Simulation summary

HSE06@PBE gives HfZrGeSiO8 (I-4, #82) a calculated smallest direct gap of 6.285 eV.